ωB97M-V//ωB97X-D3(BJ) gives gaseous AlH3(NEtMe2) (name: (ethyldimethylamine)trihydridoaluminium (DMEAA)) a H 1s contribution to the orbital from which the electron is removed in vertical ionisation of 70 %, an Al 3p contribution to the orbital from which the electron is removed in vertical ionisation of 25 % and an RMS radius of the orbital vacated by vertical ionization of 1.8 Å.
ωB97M-V//ωB97X-D3(BJ) predicts that gaseous SiH4 (name: silane) has a H 1s contribution to the orbital from which the electron is removed in vertical ionisation of 59 %, a Si 3p contribution to the orbital from which the electron is removed in vertical ionisation of 37 %, a share of the vertical-ionization hole orbital not accounted for by the isolated atoms' occupied shells of 4 % and an RMS radius of the orbital vacated by vertical ionization of 1.6 Å.